Calculated properties

Task: estimate the r2SCAN+rVV10 with HSE06 band edges result for an Y2MoO6(010) [C2/c]/Sr2Si(001) [Pnma] stack.
Answer: valence offset (film less substrate) -2.88 eV and conduction offset (film less substrate) -0.34 eV

Q: What does r²SCAN give for the VB2/AlN(000-1) interface?
A: The interface energy is 2.58 J/m².

Task: estimate the r2SCAN+rVV10 with HSE06 band edges result for F-43m InSb(110) on P4/nmm NdSF(001) (remark: 4f levels left out).
Answer: valence offset (film less substrate) 1.87 eV and conduction offset (film less substrate) -0.09 eV

Q: What does HSE give for a MgGeP2(110) [I-42d]/CdSiAs2(110) [I-42d] stack, fit 2 (remark: this method missed its lab check)?
A: The valence offset (film less substrate) is -0.47 eV and the conduction offset (film less substrate) is 0.15 eV.

Q: What does r2SCAN+rVV10 give for a film of Nb5Se4(110) [I4/m] on NbAu2(10-10) [P6/mmm]?
A: The work of separation is 2.51 J/m², the shortest distance across is 2.62 Å and the contact potential is -0.14 eV.

Task: estimate the r²SCAN result for the ZrSi2/H-terminated diamond(110) interface.
Answer: interface energy 0.66 J/m²

Task: estimate the r²SCAN result for the largely disordered Y3Ta–amorphous HfO2 interface, interfacial oxygen 4.5 nm⁻² (remark: a learned potential made the glass; this method failed its lab check).
Answer: effective work function 3.345 eV

Task: estimate the r2SCAN with HSE06 band edges result for the ZrW2/Ge(001) interface (remark: this method failed its lab check).
Answer: electron barrier 0.45 eV and hole barrier 0.21 eV